Computed values

formula, system, functional, remark, Bader charge on Ge at the site of attack [e], QTAIM charge of the leaving Se atom [e]
GeSe2 in non-crystalline form, "reaction Ge-Se + HBr → Ge-Br + H-Se of one molecule with one Ge-Se bond, at one 2.65 Å bond picked as typical, with the attacked Ge bonded to 3 Se, and the leaving Se to 3 Ge at angles of 97° and 105° to the bond, before the molecule comes", r2SCAN+rVV10, a learned potential made the glass, 0.66, -0.54